Computed values

crystal, case, functional, remark, Bader effective charge of hafnium in the ground state [e], Bader charge of Hf with the core hole (hole charge included) [e], gain in QTAIM electron population of the adsorbate due to the core hole (exaggerates the charge transfer)
"HfO2(-111) (monoclinic, hydroxylated, 2.3 terminal OH nm⁻² + 2.3 bridging OH nm⁻²)", "Hf atom (in C6H18HfN3; bonded to 3 N, and to 2 O of the surface) of reacted Hf(NMe2)4 (split into C6H18HfN3 (on Hf and O) and C2H7N (with H from the slab, with no bond to the surface)), at a coverage of 0.76/nm²", r2SCAN on r2SCAN+rVV10 geometries, other products may be lower, 2.42, 2.45, 0.37